First-principles data

* a single Co adatom on Al(111) with Zr in a quarter of its top layer: r²SCAN+rVV10 (remark: the adatom is metastable, as it's lower once it enters or rearranges the surface; functionals disagree on its spin; the added element's arrangement is assumed) shortest interatomic distance to Al at the equilibrium adsorption site (lowest in energy) 2.35 Å, vertical distance above the outermost atom of the clean surface, at the minimum-energy site 1.40 Å, absolute Hirshfeld spin moment of the adatom at its most stable site 1.91 μ_B